First-principles data

At the r²SCAN level, Zr₁₆In₈CN₇ [P3̄m1] (ISPIN = 1) shows a ρ of 7.34 g/cm^3, a cohesive energy per atom of 5.91 eV per atom and a density of states at the Fermi energy of 0.40 per eV per atom.